Calculated properties

PBEsol (partly with r2SCAN force constants) + T-matrix and Boltzmann transport run on zinc-blende GaAs (F-43m), Ti on Ga's site, charge -1, 2 unpaired electrons, no free-carrier scattering, 1e20 defects/cm³ (remark: the same calculation in r2SCAN missed its lab check on dopants that give free carriers; leaves out scattering by the defect's spin or reorientation; from a small supercell, whose images affect the defect strongly; the force constants are rough; sensitive to a small gap between the defect's levels) finished: mean phonon-defect scattering rate from the mass change alone (0.5 THz) = 0.0013 ns⁻¹, mean phonon-defect scattering rate from the mass change alone (1 THz) = 0.026 ns⁻¹, mean phonon-defect scattering rate from the mass change alone (1.5 THz) = 0.23 ns⁻¹, mean phonon-defect scattering rate from the mass change alone (2 THz) = 1.7 ns⁻¹, mean phonon-defect scattering rate from the mass change alone (3 THz) = 6.5 ns⁻¹, mean phonon-defect scattering rate from the mass change alone (4 THz) = 0.92 ns⁻¹